{"formula": "copper(I) telluride", "sg": "#191", "xc": "r²SCAN", "formation energy from the elements [eV/atom]": 0.08, "experimental value": "Cu2Te (phase not stated): formation enthalpy = -10 kcal/mol (298 K)"}
{"formula": "Ba3Si2O7", "sg": "C2/m", "xc": "HSE06", "formation energy from the elements [eV/atom]": -3.03}
{"formula": "MoBe", "sg": "#63", "xc": "r²SCAN", "formation energy from the elements [eV/atom]": -0.23}
{"formula": "Y3SbSe6", "sg": "#11", "xc": "r2SCAN+rVV10", "formation energy from the elements [eV/atom]": -1.68}
{"formula": "HoCuSi", "sg": "P63/mmc", "xc": "PBE", "formation energy from the elements [eV/atom]": -0.68}
{"formula": "SrCoI4", "sg": "#88", "xc": "r2SCAN+U+rVV10", "formation energy from the elements [eV/atom]": -1.07}
{"formula": "VCoRh", "sg": "I4mm", "xc": "r²SCAN", "formation energy from the elements [eV/atom]": -0.20}
{"formula": "Mn2AlSbO6", "sg": "#146", "xc": "r²SCAN", "formation energy from the elements [eV/atom]": -2.17}
{"formula": "Ba2HgWO6", "sg": "#225", "xc": "r2SCANh", "formation energy from the elements [eV/atom]": -2.38}
{"formula": "TlYI4", "sg": "#15", "xc": "r²SCAN", "formation energy from the elements [eV/atom]": -1.34}
{"formula": "CdPd2F6", "sg": "#18", "xc": "r²SCAN", "formation energy from the elements [eV/atom]": -1.73}
{"formula": "sodium tetrathiostannate", "sg": "#114", "xc": "r²SCAN", "formation energy from the elements [eV/atom]": -1.15}